According to r2SCAN with spin–orbit coupling, MgMnPt2 [P4/mmm] has a magnetic anisotropy constant of -3.18 MJ/m³ and a magnetic anisotropy energy of -1.2 meV per magnetic atom.
At the r2SCAN level, Ba5LaPd4 [C2/m] shows a bulk modulus of 21 GPa.
According to r2SCAN+U shifted to the HSE06 gap, Sr4Ti3MoO12 [C2/m] has a refractive index at 589 nm (at 44° from b) of 3.18, a refractive index at 589 nm (at 6° from a) of 3.88 and a refractive index at 589 nm (at 46° from b) of 4.13.
At the r2SCAN level, V2W7 [P-3m1] shows a colour CIELAB (L*) of 79, a colour CIELAB (a*) of 1, a colour CIELAB (b*) of 2 and a colour CIELAB (C*) of 3.
According to r2SCAN, BaCoIn3 [Pm-3m] has a bulk modulus of 54 GPa.
According to r2SCAN, Sr2Mg3AlSn4 [P-4m2] has a shear modulus of 10.3 GPa, a Young's modulus of 28.6 GPa, a Poisson ratio of 0.39, a density of 4.52 g/cm³, a hydrostatic bulk modulus of 42.7 GPa and a universal anisotropy index of 26.
At the r2SCAN level, SrYMg4 [F-43m] shows a volume of 28.4 Å³/atom.
At the r2SCAN+rVV10 level, C32H26CoF6N2O6 [P-1] shows an electron density of states mass of 8.1 m_e, an effective density of conduction states at 300 K of 5.8e+20 per cm³, a distance to the next conduction band of its spin of 0.11 eV, a distance to the conduction bottom of the other spin of 0.17 eV, a hole density of states mass of 13 m_e and an effective density of valence states at 300 K of 1.2e+21 per cm³.
At the r2SCAN level, CuAu5 [Amm2] shows an absorption of a small sphere in water (400 to 700 nm) of 30 μm²/μm³ and an absorption of a small sphere in water (700 to 1350 nm) of 1.6 μm²/μm³.
At the r2SCAN level, Ga5Al6 [C2/m] shows a permittivity at 633 nm (ε1) of -57 and a permittivity at 633 nm (ε2) of 25.
According to r2SCAN, TaMnRuGa [F-43m] has a wavelength (dip in reflectance) of 440 nm and a reflectance (dip in reflectance) of 43 %.
According to r2SCAN+rVV10, Sr2CuO2I2 [I4/mmm] has a bulk over shear modulus of 1.48, a longitudinal sound speed of 3.58 km/s, a transverse sound speed of 2.14 km/s, a mean sound speed of 2.37 km/s, a Debye temperature of 248 K and a minimum lattice thermal conductivity of 0.54 W/(m K).